{"formula": "bare NiSi(010), in the setting Pnma, whose b is the shortest axis", "case": "surface Ni atom (bonded to 6 Si, and to Ti of the adsorbate; 1.3 Å below the adsorbate-free surface's top heavy atom; one of 2 alike) beside reacted TiI4 (split into I2Ti (on Ni and Si), I (on Si) and I (on Ni)), coverage 0.89 per nm²", "xc": "PBEsol ΔSCF on r2SCAN+rVV10 geometries", "remark": "its lab check passed, but had no case like this; the thin slab distorts; the surface is metastable, as it has a lower form; its calibration, in a metal, may not carry over; other products may be lower", "core-level Ni 2p3/2 binding energy (from the Fermi level, calibrated to one measured line) [eV]": 853.17}
{"formula": "TMS-functionalized α-cristobalite SiO₂(101) with 2.4 O-TMS and 2.4 OH per nm²", "case": "Ni atom (in C10H10Ni; bonded to 8 C) of reacted NiCp2 (turned into C11H13Ni (with CH3 from the slab, on Si)), 0.61 nm⁻² coverage", "xc": "PBEsol ΔSCF on r2SCAN+rVV10 geometries", "remark": "its lab check passed, but had no case like this; one of several forms of this termination; its calibration, in a metal, may not carry over; other products may be lower; less sure for a transition metal in a compound", "core-level Ni 2p3/2 binding energy (from the vacuum level of the adsorbate-free surface, calibrated to one measured line) [eV]": 858.40}